Computed values

formula & symmetry & case & functional & remark & formation energy [eV] \\
\hline
Cd3Hg5Te8 & Cm & neutral Te vacancy (site 5 of 8), 32-atom cell, from the pure elements & HSE & doubtful: it includes the strain energy of another functional's geometry & 2.08 \\
In6GaN7 (indium gallium nitride) & No. 44 & In_i^{0} center, 28-atom simulation cell, with respect to the elemental phases & r2SCAN+D3(BJ)-ATM & - & 5.83 \\
RbAgBr3 & I4/m & neutral Ag vacancy (site 2 of 2), 30-atom cell, from the pure elements & PET-OMAD-S (machine-learned potential) & - & 1.31 \\
SnGe5 (tin germanide) & No. 164 & V_Sn^{0} center, in the germanium-rich limit, using a cell of 36 atoms & r2SCAN+SOC & doubtful: it includes the strain energy of another functional's geometry & 0.31 \\